Calculated properties

[rev-vdW-DF2] bare (10-10)-oriented ruthenium surface, ordered monolayer of the amine C4H11N (R-NH2 → RNH2*, R = butyl), areal density 3.49 nm⁻², 2-molecule supercell (remark: this kind of calculation missed its lab check; such tilts were far too large): mean tilt of the tails from the surface normal = 51 degrees
[RPBE//r2SCAN+rVV10] otherwise H-covered InN(0001), reaction SiH2Cl2(g) + NH2* → NH(SiH2Cl)* + HCl(g) (exchange with a surface group; the two bonds swap partners) at a surface In atom, H on three top atoms in four, a neighbouring In bears H, 1.30 nm² cell (remark: not checked against measurements; the surface rearranged as it relaxed): adsorption energy before reaction (negative if bound) = 0.17 eV, reaction energy (from the separated reactants to the separated products) = 0.53 eV, reaction energy (from the separated reactants to the adsorbed products, before desorption) = 0.60 eV, desorption energy of the gaseous product = -0.07 eV
[r2SCAN+rVV10] α-cristobalite SiO2(101) surface with 4.9 single silanol groups per nm², band of the symmetric Si-C stretch of CH3 bonded to Si (one mode per cell) at the reacting site after the step O-H* + SiMe3(NEt2) → O-SiMe2(NEt2)* + CH4, simulation cell of 1.6 nm² (remark: the product may have lower forms; less sure, as it couples to atoms that were held): share of the named motion in the band = 37 %
[ωB97M-V/SMD//B3LYP-D4] the aqueous cleavage of the V-O bond of VO(OH)2-OVO(OH)2 (a cluster model of V2O5) by F⁻, 3 further explicit waters, etchant at 1 mol/L, a path on which the metal first binds the new group (remark: this method missed its lab check; the vibrations don't confirm a saddle; the metal has fewer neighbors than in many solids, so may react far more easily than its film; the metal may hold too few waters; ωB97M-V's barriers on metals are below measured ones; forms with a further bridge, which can be much lower, were left out): gas-phase electronic part of the Gibbs energy barrier at 25 °C = 103.6 kJ/mol, continuum solvation part of the Gibbs energy barrier at 25 °C = -77.5 kJ/mol, zero-point part of the Gibbs energy barrier at 25 °C = 7.0 kJ/mol, thermal enthalpy part of the Gibbs energy barrier at 25 °C = -5.0 kJ/mol, entropic (-TΔS) part of the Gibbs energy barrier at 25 °C = 13.3 kJ/mol
[a mean-field microkinetic model on rev-vdW-DF2 (worse than guessing on published processes)] thermal ALD of Ir on Ir(211) using CpIr(C2H4)2 and H2O, doses: 10 Pa for 2 s then 100 Pa for 10 s, with 5 s purges (remark: this model missed its lab check; every site acts as a step edge in the model; the precursor already loosens a ligand as it lands; the model has no sink for the precursor's carbon, so any that stays limits growth; no growth of Ir, with solid C favoured; that may be false, as this functional puts deposition too far uphill; not yet steady): net Ir growth per cycle (100 °C) = 0.077 atoms/nm²
[r2SCAN+rVV10//rev-vdW-DF2] reaction Zn(C2H5)2(g) + 1/2 [CoCl2]2(g) → Co(s) + ZnCl2(g) + C2H4(g) + C2H6(g) (remark: this method missed its lab check, putting depositions too far uphill): electronic reaction energy = -1.73 eV, reaction free energy with each gas at 1 bar (200 °C) = -2.50 eV, reaction free energy with each gas at 1 bar (300 °C) = -2.65 eV, reaction free energy with each gas at 1 bar (400 °C) = -2.80 eV
[ωB97M-V//r2SCAN+rVV10] HNMe2 adsorbed on diamond(111), with one H on each top C atom, molecularly adsorbed at 1.14 per nm² (remark: not checked against measurements): adsorption energy (negative if bound) = -0.34 eV
[harmonic transition-state theory on optB88-vdW//rev-vdW-DF2] BH3* dissociation to BH2* + H* on (CH3)3CN/Mo(321) with 3.0 (CH3)3CN species/nm², A = 1.67 nm² (remark: the same calculation in rev-vdW-DF2 missed its lab check on clean surfaces' barriers; the layer rearranges into a lower form than its reference; the layer has a lower arrangement that the search missed; counts from the reactant's rearranged layer; the search may have missed a lower arrangement of the layer): log10 of the forward rate constant in s⁻¹ (200 °C) = 13.0, log10 of the forward rate constant in s⁻¹ (300 °C) = 13.1, log10 of the forward rate constant in s⁻¹ (400 °C) = 13.1, log10 of the backward rate constant in s⁻¹ (300 °C, per site at unit coverages) = 6.6